Computed values

| formula | space group | theory | result |
|---|---|---|---|
| Pt9Ni2Cr | P4/mmm, no. 123 | r2SCAN meta-GGA | Fermi-level DOS including spin-orbit effects 1.27 per eV per atom; E_coh with spin-orbit coupling 5.07 eV per atom |
| PdSr10 | C2/m, no. 12 | r2SCAN meta-GGA | logarithmic volume derivative of the magnetic moment 1.60; bulk modulus under hydrostatic loading 12.8 GPa |
| CdSr2O2Br2 | C2/m, no. 12 | r2SCAN meta-GGA | nearest-neighbour bond length d(Cd–O) 2.03 Å; nearest-neighbour bond length d(Sr–O) 2.40 Å; nearest-neighbour bond length d(Cd–Br) 3.15 Å |
| Au3CuPd12 | P4/mmm, no. 123 | r2SCAN meta-GGA | resistivity–mean free path product along the worst axis 9.79 ×10⁻¹⁶ Ω m²; degree of transport spin polarisation 10 % |
| YCo3Al2 | P6/mmm | r2SCAN meta-GGA | magnetic moment per atom 0.00 Bohr magnetons per atom |
| rock-salt TbSb | - | r²SCAN+rVV10 | nearest-neighbour bond length d(Tb–Sb) 3.09 Å |
| AlLiRb2Cl6 | Fm-3m, no. 225 | HSE06 hybrid DFT | calculated Eg (direct) 5.50 eV; calculated band-gap energy (incl. SOC) 5.48 eV |
| HfV2Ga4 | I4/mmm | r2SCAN meta-GGA | Vzz(Hf) 17.1 ×10²¹ V/m²; EFG asymmetry (Hf) 0.00; magnitude of the Hf quadrupole coupling constant 1391 MHz; highest nuclear quadrupole resonance frequency of hafnium 298 MHz; Vzz(V) -4.32 ×10²¹ V/m²; EFG asymmetry (V) 0.00 |
| Zn7AgSr2 | P-4m2, no. 115 | r2SCAN meta-GGA | 11 component of the elastic stiffness tensor in Voigt notation 83.5 GPa; 12 component of the elastic stiffness tensor in Voigt notation 27.9 GPa; 13 component of the elastic stiffness tensor in Voigt notation 54.3 GPa; 33 component of the elastic stiffness tensor in Voigt notation 66.0 GPa; 44 component of the elastic stiffness tensor in Voigt notation 25.3 GPa; 66 component of the elastic stiffness tensor in Voigt notation 16.2 GPa |
| SrLaIn | Pnma | r2SCAN meta-GGA | bare plasma frequency ωpl 0.64 eV; rms electron group velocity at EF 2.69 ×10⁵ m/s; product of electrical resistivity ρ and carrier mean free path λ 343 ×10⁻¹⁶ Ω m²; min. plasma freq. 0.55 eV; largest intraband plasma frequency 0.77 eV; ρλ along the most favorable axis 246 ×10⁻¹⁶ Ω m² |
| Ag2MgSrGe | Imm2, no. 44 | r2SCAN meta-GGA | Vzz(Sr) 3.30 ×10²¹ V/m²; EFG asymmetry (Sr) 0.46; magnitude of the Sr quadrupole coupling constant 24.3 MHz; highest nuclear quadrupole resonance frequency of strontium 3.98 MHz; Vzz(Mg) -0.74 ×10²¹ V/m²; EFG asymmetry (Mg) 0.54 |
| AgPdHf | C2/m, no. 12 | r2SCAN meta-GGA | Fermi-level DOS including spin-orbit effects 0.33 per eV per atom |
| Mo5V4Ti | P4/mmm, no. 123 | r2SCAN meta-GGA | bare intraband plasma frequency ħω_p 6.81 eV; smallest eigenvalue of the unscreened plasma frequency tensor 5.90 eV; lowest plasmon frequency 11.21 eV; −ε′/ε″ (633 nm) 0.04; opaque-surface solar absorptance α_sol 33 %; luminous transmittance of a 10 nm thick film 15 % |
| V2NiS5 | Cmcm, no. 63 | r²SCAN+rVV10 | average Bader charge of Ni 0.34 e; average Bader charge of V 1.57 e; average Bader charge of S -0.70 e |
| RbLi2Au2Sb2 | R-3m | r²SCAN+rVV10 | Fermi-level DOS including spin-orbit effects 0.16 per eV per atom |
| Pt2LaCa2 | P2_1/m, no. 11 | r2SCAN meta-GGA | Ca 3d PDOS at EF (states/eV/Ca atom) 0.33; La 5d PDOS at EF (states/eV/La atom) 0.74; La 4f PDOS at EF (states/eV/La atom) 0.060; Pt 5d PDOS at EF (states/eV/Pt atom) 0.082 |
| MgYLa2O | P4/mmm, no. 123 | r²SCAN+rVV10 | Vzz(La) -8.09 ×10²¹ V/m²; EFG asymmetry (La) 0.40; magnitude of the La quadrupole coupling constant 40.3 MHz; highest nuclear quadrupole resonance frequency of lanthanum 8.50 MHz; Vzz(Y) -10.8 ×10²¹ V/m²; EFG asymmetry (Y) 0.00 |
| RbNa2YCl6 | R3 | r²SCAN+rVV10 | average Bader volume of Rb 28.2 Å3; average Bader volume of Na 9.3 Å3; average Bader volume of Y 14.2 Å3; average Bader volume of Cl 35.9 Å3 |
| Zr3RhPt2ZnAl2 | Amm2 | r2SCAN meta-GGA | calculated band-gap energy (incl. SOC) 0.00 eV |
| MnYO3 | P6_3cm, no. 185 | r²SCAN+U | nearest-neighbour bond length d(Mn–O) 1.87 Å; nearest-neighbour bond length d(Y–O) 2.27 Å |
| PdTbSb2 | P4/nmm, no. 129 | r2SCAN meta-GGA | ε2^inter(3 eV) 13; ε2^inter(5 eV) 7.1 |
| AgPtSr | P2_1/c, no. 14 | r2SCAN meta-GGA | reflectivity for light of wavelength 450 nm 42 %; reflectivity for light of wavelength 550 nm 44 %; reflectivity for light of wavelength 633 nm 45 %; reflectivity for light of wavelength 650 nm 45 % |
| FeTiScSi2 | C2/m, no. 12 | r2SCAN meta-GGA | number of electrons in occupied 3d states per Sc atom 2.0; mean energy of the filled scandium 3d states measured from the Fermi level -2.22 eV; number of electrons in occupied 3d states per Ti atom 2.9; mean energy of the filled titanium 3d states measured from the Fermi level -1.47 eV; number of electrons in occupied 3d states per Fe atom 7.0; mean energy of the filled iron 3d states measured from the Fermi level -2.00 eV |
| Cu2CaAs2 | P4/nmm, no. 129 | r2SCAN meta-GGA | 11 component of the elastic stiffness tensor in Voigt notation 125 GPa; 12 component of the elastic stiffness tensor in Voigt notation 66.3 GPa; 13 component of the elastic stiffness tensor in Voigt notation 68.6 GPa; 33 component of the elastic stiffness tensor in Voigt notation 141 GPa; 44 component of the elastic stiffness tensor in Voigt notation 43.7 GPa; 66 component of the elastic stiffness tensor in Voigt notation 28.7 GPa |
| CrHgSeO6 | C2, no. 5 | r2SCAN meta-GGA | CBM effective mass 4.70 m0 |
| Pd2Sr2Si | Fdd2, no. 43 | r2SCAN meta-GGA | −ε′/ε″ (633 nm) 0.30; opaque-surface solar absorptance α_sol 46 %; luminous transmittance of a 10 nm thick film 36 %; width of the photon-energy range with hyperbolic dispersion 0.00 eV; mean imaginary dielectric constant ε₂ due to interband transitions at wavelengths of 800 to 2500 nm 35 |
| CsCl-type IrY | - | r2SCAN meta-GGA | largest sphere-integrated spin magnetic moment 0.22 μ_B |
| CaFe3O(PO4)3 | P21/m | r²SCAN+U | density-of-states mass of conduction electrons 5.3 m0; CB effective density of states at room temperature 3.1e+20 cm⁻³; energy separation to the next conduction band of the same spin 0.03 eV; separation between Ec↑ and Ec↓ 0.66 eV; effective hole mass 3.5 m0; hole density-of-states effective mass 6.4 m0 |
| CuBi5S8 | F-43m, no. 216 | HSE06 hybrid DFT | calculated Eg (direct) 1.91 eV; calculated band-gap energy (incl. SOC) 1.26 eV; calculated Eg^dir (with SOC) 1.43 eV |
| Zn2Ni3Sc | P6/mmm, no. 191 | r2SCAN meta-GGA | Vzz(Sc) 1.59 ×10²¹ V/m²; EFG asymmetry (Sc) 0.00; magnitude of the Sc quadrupole coupling constant 8.43 MHz; highest nuclear quadrupole resonance frequency of scandium 1.81 MHz; Vzz(Ni) -3.76 ×10²¹ V/m²; EFG asymmetry (Ni) 0.13 |
| B2S3 | R-3c, no. 167 | r²SCAN+rVV10 shifted to the HSE06 gap | no(589 nm) 2.95; real part of the refractive index for E ∥ c at 589 nm 1.92 |
| TaCrSr2O6 | I4/m, no. 87 | r²SCAN+U | density-of-states mass of conduction electrons 1.8 m0; CB effective density of states at room temperature 6.1e+19 cm⁻³; energy separation to the next conduction band of the same spin 0.20 eV; effective hole mass 3.2 m0; hole density-of-states effective mass 4.9 m0; effective density of states at the valence band edge at room temperature 2.7e+20 cm⁻³ |